First-principles data

When amorphous Sb24Se28Te28S20 is calculated with r2SCAN+rVV10, the average coordination number Z is 2.340.

When amorphous As14Sb25Se61 (at.%) is calculated with r2SCAN+rVV10, the average coordination number Z is 2.450.

We ran r²SCAN on amorphous Fe41Co28B19P12 (at.%) (remark: a learned potential made the glass) and found that its average coordination number Z is 11.79 and its mean bond length ⟨d⟩ is 2.435 Å.

When amorphous Sb34Se37S29 (at.%) is calculated with r2SCAN+rVV10, the average coordination number Z is 2.400 and the energy of formation is -0.157 eV/atom.

We ran r2SCAN+rVV10 on amorphous Sb33Te22Se45 (at.%) and found that its average coordination number Z is 2.440.